DFT results

According to r2SCAN+rVV10//rev-vdW-DF2, the conversion of adsorbed N<sub>2</sub>H<sub>4</sub> and adsorbed fluorine into adsorbed NH<sub>2</sub>NH and adsorbed HF on Mo(110) (remark: not checked against measurements) has a reaction energy with each species adsorbed separately of 0.54 eV.

According to r2SCAN+rVV10, the reaction [C2H3O2]* + TiCl4 → Cl* + [C2H3O2]TiCl3* at a full inhibitor layer of acetic acid (bound by AcOH → C2H3O2* + ½ H2; 7.6 per nm²), less one molecule per cell, on clean (0001) facet of Ru (1.57 nm² cell) (remark: not checked against measurements) has a reaction energy with the products still adsorbed, referenced to the separated reactants of -1.67 eV.